crystal  case  functional  remark  result
melt-quenched amorphous Al50N50 (at.%)  silver interstitial defect, averaged over sites  hybrid DFT (HSE06)  this method failed its lab check in oxides; a learned potential made the glass; only 2 of 6 sites gave a value  effective electron–electron correlation energy U (charge state +2) 0.26 eV
melt-quenched amorphous Al40O60 (at.%)  aluminum monovacancy, averaged over sites  hybrid DFT (HSE06)  this method failed its lab check; a learned potential made the glass  effective electron–electron correlation energy U (charge state -2) 0.14 eV
amorphous Y2O3  C on O's site, mean over sites  hybrid DFT (HSE06)  this method failed its lab check; a learned potential made the glass  effective electron–electron correlation energy U (charge state +1) 0.50 eV; effective electron–electron correlation energy U (charge state 0) 0.05 eV; effective electron–electron correlation energy U (charge state -1) 0.12 eV
melt-quenched amorphous Al28.57Mg14.29O57.14 (at.%)  zirconium-for-aluminum substitution, averaged over sites  hybrid DFT (HSE06)  this method failed its lab check; a learned potential made the glass  effective electron–electron correlation energy U (charge state 0) -0.45 eV
melt-quenched amorphous Hf16.67Si16.67O66.67 (at.%)  electrons trapped by the film itself, averaged over sites  hybrid DFT (HSE06)  this method failed its lab check; a learned potential made the glass  effective electron–electron correlation energy U (charge state -1) -0.14 eV
melt-quenched amorphous Ta28.57O71.43 (at.%)  iodine-for-oxygen substitution, averaged over sites  hybrid DFT (HSE06)  this method failed its lab check; a learned potential made the glass; only 3 of 6 sites gave a value  effective electron–electron correlation energy U (charge state 0) 0.01 eV
glassy InGaZnO₄  W_Ga, site-averaged  hybrid DFT (HSE06)  this method failed its lab check; a learned potential made the glass; only 1 of 6 sites gave a value  effective electron–electron correlation energy U (charge state +1) 0.68 eV; effective electron–electron correlation energy U (charge state 0) 0.63 eV
melt-quenched amorphous Al25Hf12.5O62.5 (at.%)  vanadium-for-hafnium substitution, averaged over sites  hybrid DFT (HSE06)  this method failed its lab check; a learned potential made the glass  effective electron–electron correlation energy U (charge state 0) 0.94 eV; effective electron–electron correlation energy U (charge state -1) 1.93 eV
melt-quenched amorphous Sc40O60 (at.%)  niobium-for-scandium substitution, averaged over sites  hybrid DFT (HSE06)  this method failed its lab check; a learned potential made the glass  effective electron–electron correlation energy U (charge state +1) 0.62 eV; effective electron–electron correlation energy U (charge state 0) 0.43 eV
melt-quenched amorphous Ti33.33O66.67 (at.%)  molybdenum-for-titanium substitution, averaged over sites  hybrid DFT (HSE06)  this method failed its lab check; a learned potential made the glass  effective electron–electron correlation energy U (charge state +1) 0.48 eV; effective electron–electron correlation energy U (charge state 0) 0.53 eV
melt-quenched amorphous N57.14Si42.86  hydrogen-for-nitrogen substitution, averaged over sites  hybrid DFT (HSE06)  this method failed its lab check in oxides; a learned potential made the glass; only 2 of 6 sites gave a value  effective electron–electron correlation energy U (charge state 0) 2.77 eV
amorphous Si2N2O  interstitial Fe, mean over sites  hybrid DFT (HSE06)  this method failed its lab check in oxides; a learned potential made the glass  effective electron–electron correlation energy U (charge state +1) 0.81 eV